Calculated properties

gaseous RuH(PF3), name: hydrido(trifluorophosphine)ruthenium by binary-encounter-Bethe (BEB) theory on G0W0 levels//ωB97X-D3(BJ) (remark: not checked against measurements) => total electron ionization (EI) cross-section maximum 13.8 Å², electron energy at the peak of the ionisation cross section 86 eV
hydroxylated wurtzite ZnO(10-10), with 3.0 terminal OH, 3.0 bridging OH and 3.0 H2O per nm², surface O atom (bonded to H and Zn, and to Al of the adsorbate; donating an H bond to O; level with the adsorbate-free surface's top heavy atom) beside the adsorbed product of the step O-H* + AlMe3 → O-AlMe2* + CH4, coverage 0.75 per nm² by PBEsol ΔSCF on r²SCAN+rVV10 geometries (remark: its lab check passed, but had no case like this; the product may have lower forms) => BE(O 1s) relative to E$_{vac}$ of the surface prior to adsorption (single-line experimental calibration) 536.06 eV, O 1s binding energy shift relative to the substrate peak 1.01 eV
Ir [Fm-3m], Ar trapped at a vacancy by RPBE on rescaled r²SCAN geometries (remark: not checked against measurements; the small cell strains the interstitial, raising its energy) => log10 of the vacancy-to-host-atom ratio at which half of the argon is trapped at 100 °C -116.2, log10 of the vacancy-to-host-atom ratio at which half of the argon is trapped at 400 °C -64.7, log10 of the vacancy-to-host-atom ratio at which half of the argon is trapped at 800 °C -40.8
GaP (F-43m) with C on 3.12% of the P sites (7.7×10²⁰ cm⁻³), periodic array of neutral dopants, at the undoped r2SCAN lattice, no spin-orbit coupling by HSE06 on r²SCAN geometries (remark: not checked against measurements) => depth of E$_{F}$ below the valence-band edge for rigid undoped-host bands with the same hole count 0.219 eV, rigid-band density of states at the Fermi level of the undoped host at the same hole concentration 5.4e+21 per eV per cm³
an isolated pair of neutral Ta and Hg atoms, lowest electronic state found, relative to the separate atoms by scalar-relativistic PBE0 (remark: not checked against measurements) => interaction energy at a separation of 1 Å 320.3 eV, interaction energy at a separation of 1.1 Å 201.6 eV
gas-phase insertion TS for Ti(CH$_{3}$)Cl$_{3}$ + SiCl$_{2}$ → Ti(SiCl$_{2}$CH$_{3}$)Cl$_{3}$, singlet path by ωB97X-D3(BJ) => bond-breaking Ti···C distance 2.03 Å, MBO of the breaking Ti–C bond 1.17, forming Ti–Si bond length 3.44 Å, MBO of the forming Ti–Si bond 0.10, forming Si–C bond length 3.33 Å, MBO of the forming Si–C bond 0.00
amorphous In-Ga mixed oxide with a molar In-to-Ga ratio of 2:1, O atom (bonded to 2 In and 1 Ga; 3.19 Å from the defect) at an O vacancy holding two H (charge +2; as one H on metal and a hydroxyl; the missing O was bonded to 2 In and 2 Ga; nearest metals Ga at 1.9 Å, In at 2.2 Å, In at 2.3 Å, Ga at 3.3 Å and Ga at 3.5 Å) by r²SCAN (remark: such values missed their lab check; a learned potential made the glass) => ¹⁷O quadrupole coupling constant (C_Q) 3.88 MHz, EFG tensor asymmetry 0.42
gas-phase ion-pair formation e⁻ + Ti(NCO)(NMe2)3 → Ti(NMe2)3⁺ + NCO⁻ + e⁻ by B2GP-PLYP-D3(BJ)//ωB97X-D3(BJ) (remark: not checked against measurements) => thermodynamic threshold energy at 0 K 7.04 eV
WN [Pm-3m], diffusion of interstitial platinum by r²SCAN => Bader charge on Pt at the saddle point -0.91 e, Pt magnetic moment at the saddle point 0 Bohr magnetons, transition-state relaxation volume 20.0 Å^3, shortest Pt–W separation in the transition-state geometry 2.37 Å, shortest Pt–N separation in the transition-state geometry 2.92 Å
amorphous InGaZnO_x (In/Ga/Zn molar ratio 3/1/1), O atom (bonded to 3 In and 1 Ga; 2.49 Å from the defect) at an O vacancy holding two H (charge 0; as two H on metals; the missing O was bonded to 3 In and 1 Zn; nearest metals In at 2.1 Å, In at 2.1 Å, Zn at 2.3 Å, In at 2.5 Å and Zn at 2.9 Å) by r²SCAN (remark: not checked against measurements; a learned potential made the glass; with the core hole its sign may differ) => O 1s binding energy shift in the initial-state approximation, relative to the O mean in the pristine film 0.18 eV, O 1s BE shift (initial state only, same atom, defective minus pristine) -0.13 eV
amorphous InGaZnO$_{4}$ surface with 6.9 OH groups per nm², band of the Hf-O stretch of O bonded to Ga and Hf (mixed with the Ga-O stretch of O bonded to Ga and Hf; one mode per cell) at the reacting site after the step O-H* + HfCl4 → O-HfCl3* + HCl, 1.2 nm² cell by rev-vdW-DF2 (remark: such values missed their lab check in r2SCAN+rVV10; one small patch, and a learned potential made the glass; the product may have lower forms) => ω$_{harm}$ 805 1/cm
Au on Si's site near the interface of SiO2 on Si0.75Ge0.25(001) strained to Si, 3.6 Å into the Si0.75Ge0.25 from interface 1 by HISS (remark: one site in one model) => (0/-1) charge transition level above the VBM of Si$_{0.75}$Ge$_{0.25}$ 0.41 eV
MoH2Cp2* → MoH2(Cp)* + (Cp)* on Mo(110) precovered with 11.4 H per nm², 1.75 nm² cell by harmonic transition-state theory on RPBE//rev-vdW-DF2 (remark: an adsorbate's ring lies on the surface, and has nearly left its metal; an adsorbed state may be short-lived; may be too fast, as any rise to the separated fragments isn't counted) => decadic logarithm of the forward rate coefficient in s⁻¹ at 200 °C 10.4, decadic logarithm of the forward rate coefficient in s⁻¹ at 300 °C 10.8, decadic logarithm of the forward rate coefficient in s⁻¹ at 400 °C 11.0
(101) face of α-cristobalite SiO$_{2}$ carrying 4.9 NH$_{2}$ per nm², etch step (*O)2SiF2 + HCl(g) → (*O)SiClF2 + *OH (HCl breaking the Si-O back bond; once the site has reacted with 1 HF), 1.63 nm² cell by rev-vdW-DF2//r²SCAN+rVV10 (remark: not checked against measurements; the surface is metastable, as it has a lower form) => ΔE$_{rxn}$ from isolated reactants to product 0.48 eV, E(product) − E(separated reactants) at the best site found 0.01 eV
equilibrium [TeO(C$_{2}$H$_{4}$NO$_{2}$)(OH)$_{4}$]⁻ + C$_{2}$H$_{5}$NO$_{2}$ ⇌ [TeO$_{2}$(C$_{2}$H$_{4}$NO$_{2}$)$_{2}$(OH)]⁻ + 2 H$_{2}$O in aqueous solution, ligand, in any protonation state: glycinate by ωB97M-V/SMD//B3LYP-D4 with no outer waters (remark: not checked against measurements, and ωB97M-V/SMD's mean absolute error on binding constants is 9.3 log units) => log_10 K (25 °C) -7.0, ΔG° of reaction at 25 °C 39.9 kJ/mol
β-Si$_{3}$N$_{4}$(0001) with surface Si-H and NH densities of 6.0 and 6.0 nm⁻², etch step (*N)2(*NH)SiH + HCl(g) → (*N)(*NH)SiHCl + *NH (HCl breaking the Si-N back bond (to *N)), 1.50 nm² cell by HSE06-D3(BJ)//r²SCAN+rVV10 (remark: not checked against measurements) => energy of adsorption before reaction (negative = favourable) -0.36 eV, ΔE$_{rxn}$ from isolated reactants to product 0.78 eV, E(product) − E(separated reactants) at the best site found 0.02 eV
Ge(001)-(2×1), bare except at the reaction site, reaction NH2* → NH* + H* (decomposition of an adsorbed fragment; the group's H moves to a surface Ge atom that is three or more bonds from its site, and its N atom bonds to a surface Ge atom that is bonded to its site) at the two atoms of one dimer (Ge-NH2 and Ge-H), 2.56 nm² cell by RPBE//r²SCAN+rVV10 (remark: r2SCAN+rVV10 missed its lab check on barriers) => energy barrier 1.97 eV, ΔE‡_rev (referenced to an intermediate) 1.23 eV
amorphous In-Ga mixed oxide with a molar In-to-Ga ratio of 1:2, O atom (bonded to 2 In and 1 Ga; to 1 In and 2 Ga without the defect; 3.20 Å from the defect) at an O vacancy holding one H (charge -1; as H on metal; the missing O was bonded to 3 Ga; nearest metals Ga at 1.6 Å, Ga at 2.1 Å, Ga at 2.9 Å, In at 3.1 Å and In at 3.4 Å) by HSE06 on r²SCAN geometries (remark: such values missed their lab check; a learned potential made the glass; metals trap two of the electrons, and in HSE06 such forms are almost never as stable as charge +1; includes a lasting rearrangement of the glass; the sign means little, as η is near 1) => ¹⁷O quadrupole coupling constant (C_Q) -5.11 MHz
Si$_{40}$O$_{70}$ model of amorphous SiOₓ with x = 1.75, reaction Si-O + HCl → Si-Cl + H-O of one molecule with one Si-O bond, at one 1.65 Å bond picked for a low transition state, with the attacked Si bonded to 3 O and 1 Si, and the leaving O to 2 Si at an angle of 135° to the bond by r²SCAN+rVV10 (remark: the glass is a bond-switching model) => theoretical gamma-point energy gap of the simulation cell before exposure to the molecule 4.81 eV, theoretical zone-center band gap of the supercell with the intact molecule next to the reaction site 4.82 eV, theoretical zone-center band gap of the transition-state supercell 4.86 eV, theoretical E$_{g}$(Γ) of the product cell 4.88 eV
monoclinic HfO2 [P21/c], Y on Hf's site next to a vacancy of O, on the O site with 3 Hf neighbours at a mean 2.08 Å, net spin 0 μB at charge +1 and 1 μB at charge 0, in a metastable form at charge 0 by DD-r²SCAN (remark: such values missed their lab check) => PL FWHM (0 K, electron capture, initial charge +1) 0.53 eV
W(110)/amorphous HfO$_{2}$/W(110) with an excess of 6.2 O atoms nm⁻², O atom (bonded to 2 Hf at 2.10 to 2.25 Å and 2 W at 2.14 to 2.28 Å; 2.9 Å from the defect's centre; 1.7 Å into the amorphous HfO2 from the electrode's outer plane) at interstitial H (1.2 Å outside the electrode's outer plane) in a stack by r²SCAN ΔSCF (remark: atoms' shifts narrowly missed their lab check; one small model of the interface; the stack has a lower, rebuilt form; the oxide's binding energies are probably too high) => O 1s BE (vs. E$_{F}$, calibrated to one measured line) 530.98 eV
diamond cubic Si [Fd-3m], Ge on Si's site next to S on Si's site, charge +1, spin 1/2, about C3v symmetry, nucleus: Si with 4 Si at 2.35 to 2.36 Å, 3.87 Å from the atom with the most spin, mean of 6 alike by DD-PBE0 on HSE06 geometries => ∫(ρ↑ − ρ↓) dV over the atom's Voronoi cell 0.007 electrons
third activated complex formed as water breaks the Si–N bond of Si(NHSiH$_{3}$)(NH$_{2}$)$_{2}$-NHSiH$_{3}$ (a cluster mimicking silicon nitride) with the help of NH$_{3}$ in an aqueous medium, 3 further explicit waters, etchant at 1 mol/L, associative path; at this point: 2 H transfers by ωB97M-V/SMD//B3LYP-D4 => Wiberg bond order between the central Si and the leaving N 0.50, intrinsic atomic orbital (IAO) charge on the Si center 1.72 e, q$_{IAO}$(leaving N) -1.03 e
w-Ga$_{0.67}$Sc$_{0.33}$N(0001) capacitor (Rh(111) electrodes, shorted, V = 0), 8 cation planes thick, ordered alloy with zigzag chains of the rarer cation, fcc Rh strained to fit the film, abrupt single-domain model by RPBE on r²SCAN+rVV10 geometries (remark: the same calculation in HSE06 missed its lab check) => electron injection barrier at the electrode from which the polarization points away 1.70 eV, electron Schottky barrier height with polarization pointing toward the interface 1.98 eV, hole barrier height for polarization directed away from the interface 1.49 eV, φ$_{Bp}$ at the interface where P points from the film into the electrode 1.21 eV